Computed values

[harmonic transition-state theory on optB88-vdW//rev-vdW-DF2] the reaction Mo(PF3)6* → Mo(PF3)5* + PF3* on Mo(110) precovered with 6.8 NH per nm², 1.75 nm² cell (remark: the same calculation in rev-vdW-DF2 missed its lab check on clean surfaces' barriers; only an estimate, as no saddle converged; may be too fast, as any rise to the separated fragments isn't counted): log10 of the forward rate constant in s⁻¹ (200 °C) = 3.1, log10 of the forward rate constant in s⁻¹ (300 °C) = 4.8, log10 of the forward rate constant in s⁻¹ (400 °C) = 6.0, log10 of the reaction probability per collision from the gas (300 °C, if the layer doesn't block it) = -6.8
[harmonic transition-state theory on optB88-vdW//rev-vdW-DF2] BH* + * → B* + H* on Pt(111), with * a surface site (remark: the same calculation in rev-vdW-DF2 missed its lab check on barriers): log10 of the forward rate constant in s⁻¹ (200 °C) = 6.3, log10 of the forward rate constant in s⁻¹ (300 °C) = 7.5, log10 of the forward rate constant in s⁻¹ (400 °C) = 8.3, log10 of the backward rate constant in s⁻¹ (300 °C, per site at unit coverages) = 10.6
[harmonic transition-state theory on r²SCAN+rVV10//rev-vdW-DF2] reaction Ti(CH3)2Cp2* → Ti(CH3)2(Cp)* + (Cp)* on Si-terminated C54-TiSi2(111) precovered with 8.8 Si per nm², 1.82 nm² cell (remark: the same calculation in rev-vdW-DF2 missed its lab check on clean surfaces' barriers; a pose with a barely broken bond is lower; an adsorbed state may be short-lived; the search may have missed a lower arrangement of the layer; may be too fast, as any rise to the separated fragments isn't counted): log10 of the forward rate constant in s⁻¹ (200 °C) = -0.3, log10 of the forward rate constant in s⁻¹ (300 °C) = 1.9, log10 of the forward rate constant in s⁻¹ (400 °C) = 3.5
[harmonic transition-state theory on rev-vdW-DF2] reaction HF* + O* → OH* + F* on Rh(100) (remark: this method missed its lab check on barriers; a lower minimum lies just before the saddle; the saddle is mainly another motion than the bond's breaking): log10 of the forward rate constant in s⁻¹ (200 °C, per site at unit coverages) = 11.2, log10 of the forward rate constant in s⁻¹ (300 °C, per site at unit coverages) = 11.1, log10 of the forward rate constant in s⁻¹ (400 °C, per site at unit coverages) = 11.0
[harmonic transition-state theory on rev-vdW-DF2] reaction Ir(C2H4)2(Cp)* → Ir(C2H4)2* + (Cp)* on Ir(211) (remark: this method missed its lab check on barriers; an adsorbate's ring lies on the surface, and has nearly left its metal; the saddle has no imaginary mode on a rigid slab; it probably has a faster way to split): log10 of the forward rate constant in s⁻¹ (200 °C) = 12.4, log10 of the forward rate constant in s⁻¹ (300 °C) = 12.4, log10 of the forward rate constant in s⁻¹ (400 °C) = 12.4
[harmonic transition-state theory on r²SCAN+rVV10//rev-vdW-DF2] conversion of adsorbed CH₃OH to adsorbed CH₂OH plus adsorbed hydrogen on Ru(0001) covered beforehand by 2.9 TMM per nm², 1.02 nm² cell, tmm: trimethylenemethane (remark: the same calculation in rev-vdW-DF2 missed its lab check on clean surfaces' barriers): log10 of the forward rate constant in s⁻¹ (200 °C) = 5.5, log10 of the forward rate constant in s⁻¹ (300 °C) = 6.3, log10 of the forward rate constant in s⁻¹ (400 °C) = 6.9, log10 of the backward rate constant in s⁻¹ (300 °C, per site at unit coverages) = 7.7, log10 of the reaction probability per collision from the gas (300 °C, if the layer doesn't block it) = -6.1
[harmonic transition-state theory on rev-vdW-DF2] MoO₂Br₂* dissociation to MoOBr₂* and O* on Mo/Si-terminated t-MoSi₂(110) (remark: this method missed its lab check on barriers; it probably has a faster way to split; no saddle, as the path falls straight to the products): log10 of the forward rate constant in s⁻¹ (200 °C) = 10.6, log10 of the forward rate constant in s⁻¹ (300 °C) = 11.0, log10 of the forward rate constant in s⁻¹ (400 °C) = 11.2, log10 of the backward rate constant in s⁻¹ (300 °C, per site at unit coverages) = 7.9, log10 of the reaction probability per collision from the gas (300 °C) = 0.0
[harmonic transition-state theory on rev-vdW-DF2] reaction Si₃H₈* + Cl* -> SiH₃SiH₂SiH₂* + HCl* on silicon-terminated NbSi₂(101̄2) precovered with 9.1 Cl/nm², 1.53 nm² cell (remark: this method missed its lab check on clean surfaces' barriers; the surface itself rearranges; an adsorbed state may be short-lived; it may split as it lands; the layer rearranges into a higher form than its reference, and a lower one may exist; the layer has a lower arrangement that the search missed; the barrier may be too high, as the path starts above the reactants' lowest state; the search may have missed a lower arrangement of the layer; may include a further rebuilding of the surface): log10 of the forward rate constant in s⁻¹ (200 °C, per site at unit coverages) = -12.8, log10 of the forward rate constant in s⁻¹ (300 °C, per site at unit coverages) = -8.5, log10 of the forward rate constant in s⁻¹ (400 °C, per site at unit coverages) = -5.6
[harmonic transition-state theory on rev-vdW-DF2] the reaction AlClF2* → AlClF* + F* on Al-terminated Ni2Al3(10-11) (remark: this method missed its lab check on barriers): log10 of the forward rate constant in s⁻¹ (200 °C) = 7.6, log10 of the forward rate constant in s⁻¹ (300 °C) = 8.6, log10 of the forward rate constant in s⁻¹ (400 °C) = 9.3, log10 of the backward rate constant in s⁻¹ (300 °C, per site at unit coverages) = 11.1, log10 of the reaction probability per collision from the gas (300 °C) = 0.0
[harmonic transition-state theory on RPBE//rev-vdW-DF2] the reaction AlH3(N(CH3)3)* → AlH2(N(CH3)3)* + H* on Al/Cu-terminated θ-CuAl2(101) (remark: a bond is so stretched that an adsorbate may be little more than its pieces; the path may not begin at the reactant's pose; it probably has a faster way to split): log10 of the forward rate constant in s⁻¹ (200 °C) = 11.1, log10 of the forward rate constant in s⁻¹ (300 °C) = 11.4, log10 of the forward rate constant in s⁻¹ (400 °C) = 11.7
[harmonic transition-state theory on optB88-vdW//rev-vdW-DF2] H₂O* + I* → HI* + OH* on NiSi(010) (axes b < a < c) with mixed Ni/Si termination (remark: the same calculation in rev-vdW-DF2 missed its lab check on barriers): log10 of the forward rate constant in s⁻¹ (200 °C, per site at unit coverages) = 5.4, log10 of the forward rate constant in s⁻¹ (300 °C, per site at unit coverages) = 6.7, log10 of the forward rate constant in s⁻¹ (400 °C, per site at unit coverages) = 7.6, log10 of the backward rate constant in s⁻¹ (300 °C, per site at unit coverages) = 9.1
[harmonic transition-state theory on r²SCAN+rVV10//rev-vdW-DF2] reaction Al(EtCp)(CH3)* → Al(EtCp)* + CH3* on Al/Ru-terminated RuAl(110) (remark: the same calculation in rev-vdW-DF2 missed its lab check on barriers; an adsorbate's ring lies on the surface, and has nearly left its metal; the slab's lower magnetic state isn't used): log10 of the forward rate constant in s⁻¹ (200 °C) = 6.1, log10 of the forward rate constant in s⁻¹ (300 °C) = 7.1, log10 of the forward rate constant in s⁻¹ (400 °C) = 7.8
[harmonic transition-state theory on RPBE//rev-vdW-DF2] TiF₄* → TiF₃* + F* on Si/Ti-terminated Ti₅Si₃(0001) (remark: the program warned about an electronic state; the saddle has no imaginary mode on a rigid slab): log10 of the forward rate constant in s⁻¹ (200 °C) = 12.5, log10 of the forward rate constant in s⁻¹ (300 °C) = 12.5, log10 of the forward rate constant in s⁻¹ (400 °C) = 12.4, log10 of the backward rate constant in s⁻¹ (300 °C, per site at unit coverages) = 2.7
[harmonic transition-state theory on optB88-vdW//rev-vdW-DF2] SiClOCH₃(ads) → CH₃O(ads) + SiCl(ads) on ZrSi₂(021) (Si termination, axis order c < a < b) (remark: the same calculation in rev-vdW-DF2 missed its lab check on barriers; the barrier may be too low, as DFT didn't follow the whole path): log10 of the forward rate constant in s⁻¹ (200 °C) = 5.8, log10 of the forward rate constant in s⁻¹ (300 °C) = 6.9, log10 of the forward rate constant in s⁻¹ (400 °C) = 7.6, log10 of the backward rate constant in s⁻¹ (300 °C, per site at unit coverages) = 1.3
[harmonic transition-state theory on r²SCAN+rVV10//rev-vdW-DF2] reaction NH₃* + F* → NH₂* + HF* on Al-terminated NiAl(100) (remark: the same calculation in rev-vdW-DF2 missed its lab check on barriers; a lower minimum lies just before the saddle; a reactant or product has no intact minimum): log10 of the forward rate constant in s⁻¹ (200 °C, per site at unit coverages) = -7.6, log10 of the forward rate constant in s⁻¹ (300 °C, per site at unit coverages) = -4.2, log10 of the forward rate constant in s⁻¹ (400 °C, per site at unit coverages) = -1.8
[harmonic transition-state theory on optB88-vdW//rev-vdW-DF2] the reaction Ta(NH2)Br5* → Ta(HBr)(NH)Br4* on N-terminated ε-TaN(10-11) (remark: the same calculation in rev-vdW-DF2 missed its lab check on barriers; only an estimate, as no saddle converged): log10 of the forward rate constant in s⁻¹ (200 °C) = -0.4, log10 of the forward rate constant in s⁻¹ (300 °C) = 2.1, log10 of the forward rate constant in s⁻¹ (400 °C) = 3.8